* bare Cu(100), ordered monolayer of the alkyne C14H26 (R-C≡CH → RCC* + ½ H2, R = dodecyl), 3.94 molecules per nm², 1 per cell: rev-vdW-DF2 (remark: this kind of calculation missed its lab check; such changes were mostly too negative) change in work function on coating -1.55 eV
* adsorbate-free Mo(110) surface, ordered monolayer of the alkyne C12H5F17 (R-C≡CH → RCC* + ½ H2, R = 1H,1H,2H,2H-perfluorodecyl), 2.86 molecules/nm², 1 per cell: rev-vdW-DF2 (remark: this kind of calculation missed its lab check; such changes were mostly too negative) change in work function on coating 0.45 eV
* pristine m-HfO2(-111), ordered monolayer of the phosphonic acid C6H7O3P (R-PO(OH)2 → RPO3H* + H*, R = phenyl, H* on a surface anion), 2.29 molecules/nm², 1 per cell: r2SCAN+rVV10 on rev-vdW-DF2 geometries (remark: this kind of calculation missed its lab check; such changes were mostly too negative; protons moved, so the layer isn't quite the equation's product) change in work function on coating (the step in the vacuum level, with no band bending) -1.38 eV
* adsorbate-free α-Al2O3(0001), ordered monolayer of the phosphonic acid C11H25O3P (R-PO(OH)2 → RPO3H* + H*, R = undecyl, H* on a surface anion), 3.41 molecules/nm², 2 per cell: optB88-vdW on rev-vdW-DF2 geometries (remark: this kind of calculation missed its lab check; such changes were mostly too negative; protons moved, so the layer isn't quite the equation's product; includes a rearrangement of the surface) change in work function on coating (the step in the vacuum level, with no band bending) 0.06 eV
* bare W(110), ordered monolayer of the thiol C11H24S (R-SH → RS* + ½ H2, R = undecyl), 4.04 molecules per nm², 2 per cell: r2SCAN+rVV10 on rev-vdW-DF2 geometries (remark: this kind of calculation missed its lab check; such changes were mostly too negative) change in work function on coating -2.14 eV
* adsorbate-free Ru(0001) surface, ordered monolayer of the thiol C11H25NS (R-SH → RS* + ½ H2, R = 11-aminoundecyl), 4.54 molecules/nm², 2 per cell: optB88-vdW on rev-vdW-DF2 geometries (remark: this kind of calculation missed its lab check; such changes were mostly too negative; noisy by about 0.05 eV) change in work function on coating -2.07 eV